First-principles data

[PBEsol] (11-20)-oriented LaLi3CSe surface in P3m1, 8.1 Å film: electron affinity = 2.15 eV
[LDA] GaLiSiO4 in C2/m, neutral V(Li), 28-atom cell, from the pure elements (remark: doubtful: it includes the strain energy of another functional's geometry): defect formation energy = 5.67 eV
[HSE06@PBE] Sn2F3I in Cmcm, (110) surface, 8.1 Å film: ionization potential = 5.96 eV
[r2SCAN] SnCdPb4Te6 in P-3m1, Ag(Pb) (site 2 of 2), 1 in 12: calculated widest gap near the Fermi level = 0.791 eV, calculated gap between filled and empty levels = 0.000 eV
[HSE06] (110)-oriented zinc-blende cadmium oxide surface, 10.9 Å film: electron affinity = 5.10 eV
[PBEsol] Al3Ga2B3N8 in Pm: mean electron mass = 0.44 electron masses
[rVV10] SnGeSe4 in C2/m, isolated sheet, 1 layer (remark: doubtful: it includes the strain energy of another functional's geometry): energy of formation = -0.05 eV per atom
[LDA] (100)-oriented SnSi2 surface in I-4m2, 4.1 Å film, hydrogen-capped (remark: doubtful: it includes the strain energy of another functional's geometry): surface energy relative to the bulk and H2 molecules = 0.106 J/m²